First-principles data

An ordered monolayer of the phosphonic acid C11H25O4P (R-PO(OH)2 → RPO3H* + ½ H2, R = 11-hydroxyundecyl) on bare Mo(110) (3.58 molecules per nm², 1 per cell) was studied in rev-vdW-DF2 (remark: this kind of calculation missed its lab check; such changes were mostly too negative), where its Φ_coated − Φ_uncoated equals -2.49 eV.
wurtzite AlN with Ca on 8.33% of the cation sites and Si on 8.33% of the cation sites ((0001) film at +3% biaxial strain, one quasi-random Al40Ca4Si4N48 cell, lowest unconstrained path found for polarization reversal in 48 formula units) was studied in HSE06 on r2SCAN+rVV10 geometries, where its calculated band gap (at the transition state) equals 3.98 eV.
Ru in an interstitial position (Ru_i) in InN was studied in HSE (remark: an unsure finite-size correction; a lower state may be missing; less sure for a partly filled d or f shell; this method missed its lab check), where its (3+/2+) triple donor level above the valence band equals 0.36 eV and its (3+/2+) triple donor level below the conduction band equals 0.32 eV.
Within r2SCAN on HSE06 geometries, the N–vacancy complex (N_As–V_As) in GaAs (charge 0, spin 1/2, about C1 symmetry, nucleus: Ga with 4 As at 2.45 to 2.46 Å, 4.08 Å from the atom with the most spin) (remark: this charge is never the stable one) is found to have a spin density integrated over the atom's Voronoi cell of 0.021 electrons.
gaseous AlMe(nBu) (name: butyl(methyl)aluminium) was studied in B2GP-PLYP-D3(BJ)//ωB97X-D3(BJ) (remark: not checked against measurements), where its IP_vert equals 6.62 eV, its vertical electron affinity (VEA) equals 0.42 eV, its electron affinity (adiabatic) equals 0.88 eV and its anion VDE equals 1.11 eV.
wurtzite-structure Al0.67Sc0.33N with 8.33% of its cation sites occupied by B ((0001) film, biaxial strain ε = +1%, one quasi-random cation arrangement in an Al28Sc16B4N48 cell) was studied in HSE06 on r2SCAN+rVV10 geometries (remark: this method missed its lab check), where its calculated band gap (counting any defect levels) equals 3.55 eV.
An O atom (bonded to 3 In at 2.08 to 2.16 Å) in amorphous In-Ga-Zn-O (In:Ga:Zn = 3:1:2) (undefected host, quenched structure no. 1) was studied in r2SCAN with semicore states (remark: such values missed their lab check; a learned potential made the glass), where its ¹⁷O quadrupole coupling constant (C_Q) equals 4.20 MHz.
Within r2SCAN+rVV10, the removal of one surface atom as CuF(g) on Cu(111) surface carrying 9.1 adsorbed fluorine atoms per nm², with no termination before adsorption (surface area of 0.66 nm² per cell) (remark: not checked against measurements; an upper bound) is found to have a ΔE_removal at the most favorable site found, with any ligands drawn from the surface of 4.02 eV.